PBEsol predicts that L12 TiAl3 [Pm-3m] (-1% uniaxial strain along [110]) has a density of states within about 0.2 eV of the Fermi energy of 0.589 states/eV per atom, a mean Fermi speed of 5.183 10⁵ m/s, a strain energy Es of 1.014 meV per atom and a uniaxial stress (tension positive) of -2.048 GPa. PBEsol gives CFeN₂ [#63] a magnetic moment per atom of 0.0 μ_B/atom. PBEsol predicts that Ba₂FeS₆Sr [#87] has a density of states within about 0.2 eV of the Fermi energy of 0.822 states/eV per atom, a spin polarization near the Fermi level of -56.40 % and a maximum atom-resolved spin moment of 2.064 μ_B. DD-r2SCANH predicts that As₂Mg₄PRb [#123] (at the lattice parameters of CsMg₄PAs₂) has a calculated electronic band gap of 2.3 eV. LDA gives ClCsO₃ [#160] a calculated direct gap Eg,dir of 4.969 eV. PBEsol gives B₄CrNb₄Os [#83] a theoretical density of 9.536 g/cc, a nearest-neighbor distance averaged over all atoms of 2.184 Å, a unit-cell parameter a of 5.910 Å, a c of 3.276 Å and a mean distance between the osmium site and the 12 closest atoms of 2.633 Å. r²SCAN predicts that a 2D sheet of S₂Ta has a unit-cell parameter a of 3.338 Å, a nearest-neighbor distance averaged over all atoms of 2.473 Å, a z_max − z_min of the atomic positions of 3.100 Å, a minimum distance from Ta to its nearest neighbors of 2.473 Å and a maximum first-shell Ta–neighbour separation r_max of 2.473 Å. WC gives BaSr2FeO5 [Immm] (no spin) (remark: doubtful: it includes the strain energy of another functional's geometry) an energy relative to the ferromagnetically initialized state of 680.5 meV per Fe atom.